Computed values

reaction Ir(CH2CHCHCH)(Cp)* → Ir(Cp)* + CH2CHCHCH* on Ir(100); harmonic transition-state theory on r2SCAN+rVV10//rev-vdW-DF2 (remark: the same calculation in rev-vdW-DF2 missed its lab check on barriers); log10(kf/s⁻¹) at 200 °C: 9.0; log10(kf/s⁻¹) at 300 °C: 9.7; log10(kf/s⁻¹) at 400 °C: 10.2; log₁₀(k_−1/s⁻¹), reverse step, per site with θ = 1 for each reacting adsorbate, T = 300 °C: 1.8
the reaction Rh(EtCp)(chd)* + O* → Rh(cyclo[C(CHCH3)CHCHCHCH])(chd)* + OH* on Rh(111) precovered with 7.6 O per nm², 1.57 nm² cell, chd: 1,3-cyclohexadiene; harmonic transition-state theory on optB88-vdW//rev-vdW-DF2 (remark: the same calculation in rev-vdW-DF2 missed its lab check on clean surfaces' barriers; the layer rearranges into a lower form than its reference; includes a transfer of charge that depends on the cell, and is probably overstated; the layer has a lower arrangement that the search missed; the search may have missed a lower arrangement of the layer; may be too fast, as any rise to the separated fragments isn't counted); log10 of the forward rate constant in s⁻¹ at 200 °C, per site at unit coverages: 4.7; log10 of the forward rate constant in s⁻¹ at 300 °C, per site at unit coverages: 6.2; log10 of the forward rate constant in s⁻¹ at 400 °C, per site at unit coverages: 7.2
the reaction MoO2(acac)2* → MoO2(acac)* + acac* on Mo(321) precovered with 1.2 acac per nm², 1.67 nm² cell, acac: acetylacetonate; harmonic transition-state theory on r2SCAN+rVV10//rev-vdW-DF2 (remark: the same calculation in rev-vdW-DF2 missed its lab check on clean surfaces' barriers; the barrier may be far too high, as the path may not begin at the reactant's lowest pose; DFT didn't follow the whole path; may be too fast, as any rise to the separated fragments isn't counted); log10(kf/s⁻¹) at 200 °C: 1.5; log10(kf/s⁻¹) at 300 °C: 3.5; log10(kf/s⁻¹) at 400 °C: 4.8; log10 of the reactive sticking coefficient at 300 °C, neglecting site blocking by the layer: 0.0